Co2(SO4)3 [R-3c] / r2SCAN+U / density: 3.09 g/cm³
CaAl4O7 [Pmn21, #31] / r²SCAN (remark: elastically unstable) / density: 2.71 g/cm³ [measured: CaAl4O7 (C2/c): density 2.91 g/cm³ (printed as relative density)]
AgBi2SbO6 [R3, #146] / r²SCAN (remark: elastically unstable) / density: 8.40 g/cm³
Ni3Pd5 [Cmmm, #65] / r²SCAN / density: 10.9 g/cm³
Sr2ZnReO6 [I4/m, #87] / r²SCAN / density: 7.01 g/cm³
PdAu4 [C2/m, #12] / r²SCAN (remark: elastically unstable) / density: 17.4 g/cm³
Ba2Sr2Pd3 [C2/m, #12] / r²SCAN / density: 5.46 g/cm³
Ba4NS [C2/m, #12] / r2SCAN+rVV10 (remark: elastically unstable) / density: 4.20 g/cm³
CsScCl3 [P63/mmc] / r2SCAN+rVV10 / density: 3.40 g/cm³
Cr2ZrO7 [Pnnm, #58] / r2SCAN+U / density: 2.79 g/cm³
Co3Pt [I4/mmm, #139] / r²SCAN / density: 12.7 g/cm³
MgCrF5 [C2/c] / r2SCAN+U (remark: elastically unstable) / density: 3.41 g/cm³
BaLaCrTiO6 [F-43m, #216] / r2SCAN+U / density: 6.41 g/cm³
Ba3Mg4Zn4 [Immm, #71] / r²SCAN / density: 4.10 g/cm³
YNiF6 [P-1, #2] / r2SCAN+U / density: 4.02 g/cm³
Ba2CoPtO6 [P-3m1, #164] / r2SCAN+U / density: 7.31 g/cm³
CaYCuSeS2 [Cmcm, #63] / r²SCAN (remark: elastically unstable) / density: 4.24 g/cm³
Sc2(TeO3)3 [P21/c, #14] / r²SCAN / density: 4.82 g/cm³
LaNi2Al2 [P4/nmm, #129] / r²SCAN / density: 5.85 g/cm³
Mg2Zr3Ag2 [Cmmm, #65] / r²SCAN / density: 5.96 g/cm³
Fe2MnGa [I4/mmm, #139] / r²SCAN / density: 7.69 g/cm³
SrNi2Rh [R-3m] / r²SCAN / density: 6.63 g/cm³
Ti2Au2Ga [Cmmm, #65] / r²SCAN (remark: elastically unstable) / density: 11.1 g/cm³
LaGaO3 [I4/mcm, #140] / r²SCAN / density: 7.26 g/cm³ [measured: LaGaO3 (perovskite, Pnma): density 7.208 g/cm³ (from unit-cell volume)]
AgV2O6 [C2/c, #15] / r²SCAN (remark: elastically unstable) / density: 3.79 g/cm³
C6H13NO4 [P2/c, #13] / r2SCAN+rVV10 / density: 1.30 g/cm³
Y2CuAu4Al3 [P-4m2, #115] / r²SCAN / density: 9.58 g/cm³
YF3 [P63cm, #185] / r²SCAN / density: 5.28 g/cm³ [measured: YF3 (orthorhombic YF3 type, Pnma): density 5.069 g/cm³ (X-ray density, X-ray diffraction)]
AsS2 [C2/m, #12] / r2SCAN+rVV10 / density: 3.58 g/cm³
ordered Fe5Ga0.5Al2.5 [I422, #97] / r²SCAN / density: 6.27 g/cm³
Ta5Ge3 [P63/mcm, #193] / r²SCAN / density: 14 g/cm³
AgBSe2 [I-42d, #122] / r²SCAN / density: 6.01 g/cm³